Simulation summary

Calculations on an O atom (bonded to 1 In and 2 Ga; 3.18 Å from the defect) at an O vacancy (charge 0; the missing O was bonded to 2 Ga and 1 Zn; nearest metals Zn at 1.4 Å, Ga at 1.7 Å, Ga at 2.8 Å, Ga at 3.6 Å and In at 3.7 Å) in low-density non-crystalline InGaZnO4 (mass density 5.24 g/cm³) with HSE06 on r²SCAN geometries (remark: such values missed their lab check; a learned potential made the glass) yield a C_Q(¹⁷O) of 4.94 MHz.